Computed values

GAM predicts that the (11-20) surface of TiTaZnC [R3m] (7.7 Å film) has a density of states within about 0.2 eV of the Fermi energy of 0.676 states/eV per atom.

r²SCAN+SOC gives Sn6PtSr2 [#164] a density of states within about 0.2 eV of the Fermi energy of 0.423 states/eV per atom.

HSE06 gives BiSnPt2 (11-20) [#187] (film 6.4 angstroms in thickness) a density of states within about 0.2 eV of the Fermi energy of 0.406 states/eV per atom.

PBEsol predicts that VTa2C2 [#166] has a density of states within about 0.2 eV of the Fermi energy of 0.389 states/eV per atom.

optPBE-vdW gives a thin (001)-oriented layer of Ag2Au5Pd2 (about 8 Å thick, orientation given in the ordered crystal's axes, with zinc in place of the outermost gold) a density of states within about 0.2 eV of the Fermi energy of 0.344 states/eV per atom.

r2SCAN gives GaRh2CaGe (100) [#107] (film 10.4 angstroms in thickness) a density of states within about 0.2 eV of the Fermi energy of 0.546 states/eV per atom.

HSE06 gives Ta4N5 [#87] a density of states within about 0.2 eV of the Fermi energy of 0.134 states/eV per atom.

PBEsol predicts that a (110) film of Sc4PdIn3 (about 9 Å thick (on the ordered crystal's own axes), with Tl for the outermost In) has a density of states within about 0.2 eV of the Fermi energy of 0.876 states/eV per atom.

HSE06 gives AgAuSb (110) [#216] (film 18.2 angstroms in thickness) a density of states within about 0.2 eV of the Fermi energy of 0.340 states/eV per atom.

r2SCAN gives a (110) film of La5CS4 (about 13 Å thick ({210} on the underlying cubic axes), with Ce for the outermost La) a density of states within about 0.2 eV of the Fermi energy of 0.479 states/eV per atom, a spin polarization near the Fermi level of 14.09 % and a maximum spin magnetic moment on a single atom of 0.909 Bohr magnetons.

PBEsol predicts that orthorhombic Pt3Si (001) (film 11.0 angstroms in thickness) has a density of states within about 0.2 eV of the Fermi energy of 0.463 states/eV per atom.

HSE06 predicts that NiIrY2 (010) [#11] (film 8.1 angstroms in thickness) has a density of states within about 0.2 eV of the Fermi energy of 0.509 states/eV per atom.

LDA gives the (101) surface of Nb5IrRh4 [P4/mmm] (5.6 Å film) a density of states within about 0.2 eV of the Fermi energy of 1.081 states/eV per atom.

vdW-DF-C09 predicts that BaMg5Pt2 [Immm] has a density of states within about 0.2 eV of the Fermi energy of 0.527 states/eV per atom.

r2SCAN gives the (010) surface of HfTi2Sb [Cmcm] (10.0 Å film) a density of states within about 0.2 eV of the Fermi energy of 0.983 states/eV per atom.

HSE06 predicts that NiCo2Ir (11-20) [#187] (film 5.2 angstroms in thickness) has a density of states within about 0.2 eV of the Fermi energy of 0.287 states/eV per atom, a spin polarization near the Fermi level of 11.48 % and a maximum spin magnetic moment on a single atom of 2.264 Bohr magnetons.

r²SCAN+D3(BJ) gives the (100) surface of SrPdZnGa2 [I-4m2] (8.7 Å film) (remark: doubtful) a density of states within about 0.2 eV of the Fermi energy of 0.539 states/eV per atom.

r2SCAN gives Ag3Au2La3 (10-10) [#189] (film 12.9 angstroms in thickness) (remark: doubtful) a density of states within about 0.2 eV of the Fermi energy of 0.868 states/eV per atom.

PBEsol predicts that the (100) surface of AgAl3 [Pmmn] (5.8 Å film) has a density of states within about 0.2 eV of the Fermi energy of 0.301 states/eV per atom.

r2SCAN predicts that Bi2In2Au3 (001) [#12] (film 11.5 angstroms in thickness) has a density of states within about 0.2 eV of the Fermi energy of 0.331 states/eV per atom.

vdW-DF3-opt1 gives CoLa4Te2 (100) [#139] (film 12.1 angstroms in thickness) a density of states within about 0.2 eV of the Fermi energy of 1.150 states/eV per atom.

HSE06 gives a thin (100)-oriented layer of NiCoBaP2 (film thickness ~8 Å) (remark: doubtful) a density of states within about 0.2 eV of the Fermi energy of 0.278 states/eV per atom.

LDA predicts that AlPtBa2 (11-20) [#160] (film 8.9 angstroms in thickness) has a density of states within about 0.2 eV of the Fermi energy of 0.850 states/eV per atom.

r²SCAN-L predicts that MoV9 (110) [#12] (film 8.0 angstroms in thickness) has a density of states within about 0.2 eV of the Fermi energy of 1.480 states/eV per atom.

WC predicts that TiNiZnIn [F-43m] has a density of states within about 0.2 eV of the Fermi energy of 0.533 states/eV per atom, an avg. Fermi velocity vF of 3.779 10⁵ m/s, a GH of 40.15 GPa, a polycrystalline Young's modulus (Hill) of 110.1 GPa, a stiffness matrix element C11 of 163.5 GPa and a stiffness matrix element C12 of 132.2 GPa.

r²SCAN+rVV10 predicts that the (11-20) surface of VGaO2 [R-3m] (4.1 Å film) has a density of states within about 0.2 eV of the Fermi energy of 0.396 states/eV per atom.

PBEsol gives a (11-20) film of Co2Ni7 (about 8 Å thick ({211} on the underlying cubic axes), with Cu for the outermost Ni) a density of states within about 0.2 eV of the Fermi energy of 1.239 states/eV per atom, a spin polarization near the Fermi level of -71.05 % and a maximum spin magnetic moment on a single atom of 1.781 Bohr magnetons.

PBEsol gives ZnAuFe [#129] a density of states within about 0.2 eV of the Fermi energy of 0.693 states/eV per atom, a spin polarization near the Fermi level of -27.63 % and a maximum spin magnetic moment on a single atom of 2.193 Bohr magnetons.

LDA predicts that the (101) surface of V8Cr [I4/mmm] (5.6 Å film) has a density of states within about 0.2 eV of the Fermi energy of 1.492 states/eV per atom.

MS1 gives Ti2ZnAl [P4/mmm] a density of states within about 0.2 eV of the Fermi energy of 0.878 states/eV per atom and an avg. Fermi velocity vF of 2.951 10⁵ m/s.

SOGGA gives Pd3MgP (010) [#11] (film 5.9 angstroms in thickness) a density of states within about 0.2 eV of the Fermi energy of 0.438 states/eV per atom.

optPBE-vdW gives V3PdCu [I4mm] a density of states within about 0.2 eV of the Fermi energy of 0.925 states/eV per atom.